Q: What does r²SCAN give for interstitial H near the interface of amorphous Al2O3 on amorphous InGa3Zn2O8 (0.6 Å into the amorphous InGa3Zn2O8 from interface 1, bonded to 1 O at charge +1, bonded to 1 Ga + 1 Zn at charge -1) (remark: one site in one model; the H stays a proton, with its electrons on the stack's own atoms; not converged with the cell's size; its depth differs with its charge; the same calculation in HSE06 missed its lab check)?
A: The effective correlation energy U (charge 0) is -3.02 eV.

Task: estimate the PBEsol + Boltzmann transport with a constant mean free path result for Y3Ge4 (space group Cmcm) (r2SCAN structure, axes a < b < c) (remark: not checked against measurements).
Answer: transverse orbital magnetoresistance Δρ/ρ (averaged over three axes, with field times mean free path at 100 T nm) 1.9 %, transverse orbital magnetoresistance Δρ/ρ (averaged over three axes, with field times mean free path at 1000 T nm) 41 %, longitudinal orbital magnetoresistance Δρ/ρ (averaged over three axes, with field times mean free path at 100 T nm) 0.75 % and longitudinal orbital magnetoresistance Δρ/ρ (averaged over three axes, with field times mean free path at 1000 T nm) 10 %

Q: What does PBEsol on r2SCAN geometries give for the (6,2) 2SSF on (0001) in SiC (silicon carbide) (space group P63mc) (4H polytype, Zhdanov numbers counted towards the Si face, with 10×10²⁰ free holes per cm³) (remark: not checked against measurements)?
A: The fault energy is 25.4 mJ/m².

Q: What does scalar-relativistic Hartree-Fock give for the isolated neutral Y–Sb diatomic system (lowest electronic state found, relative to the separate atoms) (remark: not checked against measurements)?
A: The interaction energy (2.2 Å apart) is 2.278 eV and the interaction energy (2.4 Å apart) is 0.489 eV.

Task: estimate the r2SCAN ΔSCF result for an O atom (bonded to 3 Hf at 2.01 to 2.29 Å; 4.2 Å into the amorphous HfO2 from the electrode's outer plane) in a stack of a-HfO2 between two TiN(001) contacts (5.2 extra O/nm²) (remark: atoms' shifts narrowly missed their lab check; one small model of the interface; the stack has a lower, rebuilt form; the oxide's binding energies are probably too high).
Answer: core-level O 1s binding energy (from the Fermi level, calibrated to one measured line) 530.35 eV

Q: What does DD-r2SCAN give for Mn on Al's site in α-Al2O3 (space group R-3c) (in its lowest form at each charge) (remark: the supercell may bias an open shell's anisotropy; not checked against measurements)?
A: The lowest principal value of the elastic dipole (positive if it expands the crystal) (charge -1, Fermi level at the valence band top) is 6.4 eV, the middle principal value of the elastic dipole (positive if it expands the crystal) (charge -1, Fermi level at the valence band top) is 18.5 eV and the highest principal value of the elastic dipole (positive if it expands the crystal) (charge -1, Fermi level at the valence band top) is 18.5 eV.

Q: What does ωB97X-V give for the transition state of the gas-phase reaction MoOF4 + SiH(OSiH3)3 → MoH(O)F3 + SiF(OSiH3)3 (singlet path; second reactant: a molecular model of a hydride; surface modeled: silica)?
A: The Si-F distance (forming bond) is 2.01 Å and the Si-F Mayer bond order (forming bond) is 0.40.

Task: estimate the RPBE//rev-vdW-DF2 result for (CH3)3CN(ads) → CH3C(CH2)(CH3)N(ads) + H(ads) on tetragonal MoSi2(110) (Mo/Si termination).
Answer: activation barrier from the adsorbed reactant 1.27 eV

Q: What does r2SCAN-D4//ωB97X-D3(BJ) give for gas-phase TeCl(NH2) fragmenting into Te(NH2) and atomic chlorine (remark: not checked against measurements)?
A: The bond dissociation energy at 0 K is 2.78 eV.

Task: estimate the r²SCAN result for a Ga atom (bonded to 4 O; 3.08 Å from the defect) at an O vacancy (charge +2; the missing O was bonded to 1 Ga and 3 Zn; nearest metals Zn at 2.0 Å, Zn at 2.5 Å, Zn at 2.7 Å, Ga at 2.8 Å and Ga at 3.1 Å) in a-InGaZnO (In:Ga:Zn = 1:3:6) (remark: such values missed their lab check; a learned potential made the glass; includes a lasting rearrangement of the glass).
Answer: quadrupole coupling C_Q of ⁷¹Ga 25.2 MHz and field-gradient asymmetry η 0.27

Task: estimate the r2SCAN+rVV10 result for AlCl3 on bare beta-Mo2N(001) (coverage 0.69 per nm², intact) (remark: the surface is metastable, as it has a lower form).
Answer: deformation energy of the surface 0.40 eV, deformation energy of the adsorbate 1.86 eV, interaction energy of the deformed adsorbate and surface -5.58 eV, nonlocal dispersion term of the adsorption energy -0.55 eV, zero-point energy change on adsorption 0.02 eV and highest harmonic wavenumber of the adsorbate 467 cm-1

Q: What does rev-vdW-DF2 on r2SCAN+rVV10 geometries give for the reaction P-O + H2O → P-OH + H-O of one molecule with one P-O bond in P2O5-SiO2 glass with an atomic ratio Si:P of 8:1 (model composition Si32P4O74) (at one 1.54 Å bond picked as typical, with the attacked P bonded to 4 O, and the leaving O to 1 P and 1 Si at an angle of 157° to the bond) (remark: barely checked against measurements; the glass is a bond-switching model; probably about 0.2 eV too low, to judge by coupled cluster on molecules; the highest of 2 saddles; the H passes by way of another atom; a higher saddle may lie on the way)?
A: The transition-state energy (relative to the free gas and the empty glass) is 1.16 eV.

Q: What does r²SCAN give for Al on Si's site next to Si on N's site in beta-Si3N4 (space group P63/m) (charge +2, on the N site with 3 Si at 1.73 Å, atom: Si with 2 N at 1.92 to 1.98 Å and 2 Si at 2.25 to 2.33 Å, part of the defect)?
A: The Bader charge of Si (ground state) is 0.65 e and the change in the Bader charge of Si (from the perfect crystal) is -2.43 e.

Task: estimate the HSE06 on r2SCAN geometries result for an O atom (bonded to 1 In, 1 Ga and 1 Zn at 1.86 to 2.14 Å) in amorphous In-Ga-Zn oxide (In:Ga:Zn = 2:1:1) (defect-free, quenched sample 2) (remark: such values missed their lab check; a learned potential made the glass).
Answer: quadrupole coupling C_Q of ¹⁷O 4.25 MHz

Task: estimate the harmonic transition-state theory on RPBE//rev-vdW-DF2 result for the reaction Al(N(CH3)2)(C2H5)* → Al(N(CH3)2)* + C2H5* on Al-terminated γ-TiAl(110).
Answer: log10 of the forward rate constant in s⁻¹ (200 °C) 5.7, log10 of the forward rate constant in s⁻¹ (300 °C) 7.2, log10 of the forward rate constant in s⁻¹ (400 °C) 8.2 and log10 of the backward rate constant in s⁻¹ (300 °C, per site at unit coverages) 13.1

Task: estimate the TASK on r2SCAN geometries result for 4H-SiC (P63mc) with As on 2.78% of the C sites (1.3×10²¹ cm⁻³) (periodic array of neutral dopants, site beside 4 Si (hexagonal), at the undoped r2SCAN lattice, site symmetry 3m, no spin-orbit coupling) (remark: the same calculation in HSE06 missed its lab check; another form is close in energy, and other methods may prefer it).
Answer: optical effective mass along c (undoped host with as many electrons in rigid bands) 0.631 m_e and optical effective mass perpendicular to c (undoped host with as many electrons in rigid bands) 0.369 m_e

Task: estimate the ωB97X-D3(BJ) result for the gas-phase reaction MoOCl4 + HOSiH2OSiH2OH → MoO(OSiH2OSiH2OH)Cl3 + HCl (second reactant: a molecular model of a pair of neighbouring silanols; surface modeled: silica) (remark: the new group bends back onto the metal, which a surface may not allow).
Answer: Mo-O distance (new bond in the first product) 1.84 Å, Mo-O Mayer bond order (new bond in the first product) 1.01, H-O distance (new bond in the first product) 0.97 Å, H-O Mayer bond order (new bond in the first product) 0.91 and Hirshfeld charge on the Mo in the first product 0.87 e

Q: What does PBE0-D3(BJ)//ωB97X-D3(BJ) give for the gas-phase ion-pair formation e⁻ + GeCl3(NEt2) → GeCl2(NEt2)⁺ + Cl⁻ + e⁻ (remark: not checked against measurements)?
A: The thermochemical threshold energy at 0 K is 7.41 eV.

Q: What does B2GP-PLYP-D3(BJ)//ωB97X-D3(BJ) give for the gas-phase dissociation ZnCl(dmp) → ZnCl + dmp (dmp: 3-dimethylaminopropyl) (remark: not checked against measurements)?
A: The bond dissociation energy at 0 K is 3.58 eV.

Q: What does PBE0-D3(BJ)//ωB97X-D3(BJ) give for gaseous HfCl3(acac) (name: (acetylacetonato)trichlorohafnium) (remark: not checked against measurements)?
A: The vertical ionization energy is 9.53 eV, the adiabatic ionization energy is 9.11 eV, the vertical electron affinity is 1.25 eV, the adiabatic electron affinity is 1.75 eV and the anion vertical detachment energy is 2.22 eV.

Q: What does rev-vdW-DF2 give for the MoO2(C2H4)I adsorbate on Mo(110)?
A: The Mo-H bond length within the adsorbate is 2.10 Å, the C-C bond length within the adsorbate is 1.48 Å, the C-H bond length within the adsorbate is 1.15 Å, the Mo-I bond length within the adsorbate is 2.85 Å and the longest Mo-O bond length within the adsorbate is 2.15 Å.

Task: estimate the r²SCAN result for an O atom (bonded to 1 In and 2 Ga; 3.87 Å from the defect) at interstitial H (charge +1; as a hydroxyl; nearest metals Zn at 2.2 Å, Ga at 2.5 Å, Ga at 2.8 Å, Zn at 2.8 Å and In at 3.0 Å) in amorphous In-Ga-Zn oxide (In:Ga:Zn = 3:1:2) (remark: such values missed their lab check; a learned potential made the glass; the sign means little, as η is near 1).
Answer: quadrupole coupling C_Q of ¹⁷O -4.74 MHz and field-gradient asymmetry η 0.91

Task: estimate the PBEsol + Boltzmann transport with a constant mean free path result for Hf2Ni2Sn (space group P4/mbm) (r2SCAN structure) (remark: the same calculation in r2SCAN missed its lab check; so anisotropic that a polycrystal's value can lie far from the mean).
Answer: apparent carrier density from the size of the mean Hall coefficient at 295 K 2.16 ×10²² cm⁻³ and Hall mobility at 295 K per nm of mean free path 1.72 cm²/(V s)

Q: What does transition-state theory on rev-vdW-DF2//r2SCAN+rVV10 give for MoOCl4 adsorbed on a full inhibitor layer of ethanol (bound by EtOH + OH* → C2H5O* + H2O; 3.4 per nm²), less one molecule per cell, on amorphous SiO2 surface with an OH density of 4.1 nm⁻² (1.45 nm² cell, gas at 10 Pa) (remark: not checked against measurements; one patch of a glass that a learned potential made; the slab has a lower form; with estimated vibrations)?
A: The log10 of the equilibrium fractional coverage by the intact molecule, ignoring reactions (400 °C) is -7.6.